Calculated properties

When interstitial Ta in 3C-SiC [F-43m] (charge +3, no free-carrier scattering, 1e20 defects/cm³) is calculated with r2SCAN + T-matrix and Boltzmann transport (remark: this method missed its lab check on dopants that give free carriers; the defect's scattering is probably a little low), the average defect scattering rate of 2 THz phonons from the force-constant difference alone is 1.7 ns⁻¹, the average defect scattering rate of 3 THz phonons from the force-constant difference alone is 27 ns⁻¹, the average defect scattering rate of 4 THz phonons from the force-constant difference alone is 260 ns⁻¹, the average defect scattering rate of 6 THz phonons from the force-constant difference alone is 43 ns⁻¹, the average defect scattering rate of 8 THz phonons from the force-constant difference alone is 180 ns⁻¹ and the average defect scattering rate of 12 THz phonons from the force-constant difference alone is 180 ns⁻¹. We ran r2SCAN + T-matrix and Boltzmann transport on an interstitial Si atom (Si_i) in wurtzite aluminium nitride (charge +2, no free-carrier scattering, 1e20 defects/cm³) (remark: this method missed its lab check on dopants that give free carriers; the defect's scattering is probably a little low; rough, as a distortion around the defect is nearly unstable) and found that its average defect scattering rate of 2 THz phonons from the force-constant difference alone is 25 ns⁻¹, its average defect scattering rate of 3 THz phonons from the force-constant difference alone is 20 ns⁻¹, its average defect scattering rate of 4 THz phonons from the force-constant difference alone is 29 ns⁻¹, its average defect scattering rate of 6 THz phonons from the force-constant difference alone is 120 ns⁻¹, its average defect scattering rate of 8 THz phonons from the force-constant difference alone is 180 ns⁻¹ and its average defect scattering rate of 12 THz phonons from the force-constant difference alone is 220 ns⁻¹. When an Au atom occupying a Ga lattice site (Au_Ga) in zincblende gallium monoarsenide [F-43m] (charge -2, no free-carrier scattering, 1e20 defects/cm³) is calculated with HSE06 (partly with r2SCAN force constants) + T-matrix and Boltzmann transport (remark: the same calculation in r2SCAN missed its lab check on dopants that give free carriers; the defect's scattering is probably a little low; from a small supercell, whose images affect the defect strongly), the average defect scattering rate of 0.5 THz phonons from the force-constant difference alone is 0.018 ns⁻¹, the average defect scattering rate of 1 THz phonons from the force-constant difference alone is 0.42 ns⁻¹, the average defect scattering rate of 1.5 THz phonons from the force-constant difference alone is 12 ns⁻¹, the average defect scattering rate of 2 THz phonons from the force-constant difference alone is 72 ns⁻¹, the average defect scattering rate of 3 THz phonons from the force-constant difference alone is 55 ns⁻¹ and the average defect scattering rate of 4 THz phonons from the force-constant difference alone is 2.6 ns⁻¹. We ran HSE06 (partly with r2SCAN force constants) + T-matrix and Boltzmann transport on a vanadium atom occupying a Zn lattice site in IGZO [R3m] (ordered model, charge +3, no free-carrier scattering, 1e20 defects/cm³) (remark: the same calculation in r2SCAN missed its lab check on dopants that give free carriers; the defect's scattering is probably a little low; the real, disordered material conducts heat much less well) and found that its average defect scattering rate of 0.5 THz phonons from the force-constant difference alone is 0.12 ns⁻¹, its average defect scattering rate of 1 THz phonons from the force-constant difference alone is 2.1 ns⁻¹, its average defect scattering rate of 1.5 THz phonons from the force-constant difference alone is 16 ns⁻¹, its average defect scattering rate of 2 THz phonons from the force-constant difference alone is 130 ns⁻¹, its average defect scattering rate of 3 THz phonons from the force-constant difference alone is 86 ns⁻¹ and its average defect scattering rate of 4 THz phonons from the force-constant difference alone is 120 ns⁻¹. We ran r2SCAN + T-matrix and Boltzmann transport on interstitial H in alpha-Al2O3 [R-3c] (charge +1, no free-carrier scattering, 1e20 defects/cm³) (remark: this method missed its lab check on dopants that give free carriers; the defect's scattering is probably a little low) and found that its average defect scattering rate of 2 THz phonons from the force-constant difference alone is 0.16 ns⁻¹, its average defect scattering rate of 3 THz phonons from the force-constant difference alone is 0.91 ns⁻¹, its average defect scattering rate of 4 THz phonons from the force-constant difference alone is 3.5 ns⁻¹, its average defect scattering rate of 6 THz phonons from the force-constant difference alone is 36 ns⁻¹, its average defect scattering rate of 8 THz phonons from the force-constant difference alone is 56 ns⁻¹ and its average defect scattering rate of 12 THz phonons from the force-constant difference alone is 90 ns⁻¹.